Calculated properties

formula & space group & system & method & remark & result \\
\hline
monoclinic NaCaSiO$_{4}$H & P2$_{1}$, monoclinic & vacant Na site & r2SCAN with HSE06 band edges & further charges may be stable & trap level E$_{t}$ − E$_{v}$ (0/-1) 1.88 eV; trap depth E$_{c}$ − E$_{t}$ (0/-1) 4.41 eV \\
orthorhombic mercuric chromate & Cmcm, orthorhombic & neutral vacant Hg site, Hg-rich & r2SCAN meta-GGA & - & defect formation energy 3.56 eV \\